Calculated properties

* orthorhombic SrLaAgSeS2 (Cmcm, orthorhombic): r²SCAN+rVV10 linear pressure coefficient of E_g -1.4 meV/GPa, theoretical bandgap volume deformation potential α_V 0.06 eV, theoretical direct band gap deformation potential ∂E_g,dir/∂ln V -0.83 eV, bulk modulus of elasticity 45.1 GPa
* monoclinic InGaSe3 (Cc, monoclinic): r²SCAN+rVV10 linear pressure coefficient of E_g 14.1 meV/GPa, theoretical bandgap volume deformation potential α_V -0.47 eV, theoretical direct band gap deformation potential ∂E_g,dir/∂ln V -0.47 eV, bulk modulus of elasticity 33.4 GPa
* monoclinic CaCu(SeO3)2 (calcium copper selenite) (C2/c, monoclinic): r2SCAN linear pressure coefficient of E_g 2.5 meV/GPa, theoretical bandgap volume deformation potential α_V -0.13 eV, theoretical direct band gap deformation potential ∂E_g,dir/∂ln V -0.14 eV, logarithmic volume derivative of the magnetic moment -0.03, bulk modulus of elasticity 53.2 GPa
* monoclinic SnGe2Se6 (C2/c, monoclinic): r²SCAN+rVV10 linear pressure coefficient of E_g -56.3 meV/GPa, theoretical bandgap volume deformation potential α_V 1.26 eV, theoretical direct band gap deformation potential ∂E_g,dir/∂ln V 1.28 eV, bulk modulus of elasticity 22.4 GPa
* monoclinic La2IrO6 (P21/c, monoclinic): r2SCAN linear pressure coefficient of E_g -14.0 meV/GPa, theoretical bandgap volume deformation potential α_V 1.07 eV, theoretical direct band gap deformation potential ∂E_g,dir/∂ln V 1.05 eV, logarithmic volume derivative of the magnetic moment 0.13, bulk modulus of elasticity 76.5 GPa
* RbPbInCl6 (P-31c): r²SCAN+rVV10 linear pressure coefficient of E_g 83.6 meV/GPa, theoretical bandgap volume deformation potential α_V -1.00 eV, bulk modulus of elasticity 12.0 GPa
* triclinic VN3S2Cl2 (P-1, triclinic): r²SCAN+rVV10 linear pressure coefficient of E_g -80.2 meV/GPa, theoretical bandgap volume deformation potential α_V 1.36 eV, theoretical direct band gap deformation potential ∂E_g,dir/∂ln V 0.94 eV, bulk modulus of elasticity 16.9 GPa
* monoclinic Tl2SnS3 (C2/m, monoclinic): r²SCAN+rVV10 linear pressure coefficient of E_g -130 meV/GPa, theoretical bandgap volume deformation potential α_V 3.37 eV, bulk modulus of elasticity 25.8 GPa
* monoclinic Ba2BiGa11O20 (Cm, monoclinic): r2SCAN linear pressure coefficient of E_g 59.5 meV/GPa, theoretical bandgap volume deformation potential α_V -5.79 eV, theoretical direct band gap deformation potential ∂E_g,dir/∂ln V -6.03 eV, bulk modulus of elasticity 97.4 GPa
* cubic Cs2KSmCl6 (Fm-3m, cubic): r²SCAN+rVV10 (remark: 4f levels left out) linear pressure coefficient of E_g 4.2 meV/GPa, theoretical bandgap volume deformation potential α_V -0.09 eV, theoretical direct band gap deformation potential ∂E_g,dir/∂ln V -0.09 eV, bulk modulus of elasticity 20.5 GPa
* tetragonal Ta9O21(AsO4) (I-4, tetragonal): r2SCAN linear pressure coefficient of E_g 21.3 meV/GPa, theoretical bandgap volume deformation potential α_V -4.03 eV, theoretical direct band gap deformation potential ∂E_g,dir/∂ln V -2.99 eV, bulk modulus of elasticity 190 GPa
* monoclinic Ag6SeS2 (C2/m, monoclinic): r2SCAN linear pressure coefficient of E_g -76.9 meV/GPa, theoretical bandgap volume deformation potential α_V 1.75 eV, theoretical direct band gap deformation potential ∂E_g,dir/∂ln V 1.51 eV, bulk modulus of elasticity 22.8 GPa